Simulation summary

According to rev-vdW-DF2//r2SCAN+rVV10, trimethylaluminium adsorbed on a full inhibitor layer of (dimethylamino)trimethylsilane (bound by SiMe3(NMe2) + H* → SiC3H9* + C2H7N; 2.8 per nm²), less one molecule per cell, on amorphous SiO2 with 4.1×10¹⁴ OH/cm² (1.45 nm² cell) (remark: not checked against measurements; one patch of a glass that a learned potential made; the slab has a lower form) has a non-dissociative adsorption energy (negative if bound) of -0.78 eV.
According to rev-vdW-DF2//r2SCAN+rVV10, TiCl4 adsorbed on a full inhibitor layer of acetylacetone (enol) (bound by Hacac → C5H7O2* + ½ H2; 3.4 per nm²) on bare (100) face of TiN (1.78 nm² cell) (remark: not checked against measurements; the adsorbed precursor is ionized, so this holds only at about one per cell) has a non-dissociative adsorption energy (negative if bound) of -0.78 eV.
At the rev-vdW-DF2//r2SCAN+rVV10 level, butanethiol adsorbed on clean W(110) (1.13 nm² cell) (remark: this method missed its lab check on desorption) shows a non-dissociative adsorption energy (negative if bound) of -1.87 eV.
At the rev-vdW-DF2//r2SCAN+rVV10 level, MoCl5 adsorbed on a full inhibitor layer of butanal (bound by butanal → C4H7O* + ½ H2; 3.8 per nm²) on clean Ru(0001) (1.57 nm² cell) (remark: not checked against measurements; it binds more strongly between the inhibitors; the adsorbed precursor is ionized, so this holds only at about one per cell) shows a non-dissociative adsorption energy (negative if bound) of -1.14 eV.
According to ωB97M-V//r2SCAN+rVV10, BCl3 adsorbed on amorphous HfO2 with 6.7×10¹⁴ OH/cm² (1.19 nm² cell) (remark: not checked against measurements; includes a surface proton's move; one patch of a glass that a learned potential made) has a non-dissociative adsorption energy (negative if bound) of -2.25 eV.
At the rev-vdW-DF2//r2SCAN+rVV10 level, tetrakis(dimethylamido)hafnium adsorbed on a full inhibitor layer of ethanethiol (bound by EtSH → C2H5S* + ½ H2; 6.1 per nm²) on bare Cu(111) (1.48 nm² cell) (remark: not checked against measurements) shows a non-dissociative adsorption energy (negative if bound) of -0.44 eV.
According to ωB97M-V//r2SCAN+rVV10, tetrakis(tert-butoxo)hafnium adsorbed on a full inhibitor layer of acetic acid (bound by AcOH + NH2* → C2H3O2* + NH3; 4.3 per nm²) on amorphous Si3N4 film surface with NH2 and NH site densities of 4.3 and 4.3 nm⁻², respectively (1.16 nm² cell) (remark: not checked against measurements; crowded by its periodic images; one patch of a glass that a learned potential made; the slab has a lower form) has a non-dissociative adsorption energy (negative if bound) of -1.13 eV.
According to rev-vdW-DF2//r2SCAN+rVV10, MoF6 adsorbed on OH/4H-SiC(0001) (one OH on every first-layer Si) (0.98 nm² cell) (remark: not checked against measurements; an electron probably moves on adsorption; on the hexagonally stacked one of this polytype's two terraces) has a non-dissociative adsorption energy (negative if bound) of -0.25 eV.